Calculated properties

Q: What does AM05 give for TaNbCuNi [P4mm, #99]?
A: The E_form is -0.04 eV per atom.

Task: estimate the HSE06 result for Al2Ge2O7 [C2/m, #12].
Answer: E_form -2.31 eV per atom

Q: What does vdW-DF2 give for LuSnSbO6 [P312, #149]?
A: The E_form is -2.30 eV per atom.

Q: What does RPA@r2SCAN give for SiN [Pnnm, #58]?
A: The E_form is -0.91 eV per atom.

Q: What does r2SCAN+rVV10 give for Pt2Cu3 [C2/m, #12]?
A: The E_form is -0.13 eV per atom.

Q: What does optB88-vdW give for MgMo2Rh3 [P4/mmm] (remark: doubtful: it includes the strain energy of another functional's geometry)?
A: The E_form is -0.29 eV per atom.

Task: estimate the r2SCAN result for TaNb2TiC4 [P3m1, #156].
Answer: E_form -0.33 eV per atom

Task: estimate the HSE06 result for AuSeO3 [P21/m] (remark: doubtful: it includes the strain energy of another functional's geometry).
Answer: E_form -0.04 eV per atom

Task: estimate the PBEsol result for Y2Zn6Ga [P-3m1, #164].
Answer: E_form -0.35 eV per atom

Task: estimate the MACE-MPA-0 (machine-learned potential) result for CsInTe2 [I-4m2, #119].
Answer: E_form -0.72 eV per atom

Task: estimate the MACE-MPA-0 (machine-learned potential) result for SrH2GeO2BrCl [Cm, #8].
Answer: E_form -1.65 eV per atom

Task: estimate the LDA result for CeAu2In [Fm-3m, #225] (remark: doubtful: it includes the strain energy of another functional's geometry).
Answer: E_form -0.59 eV per atom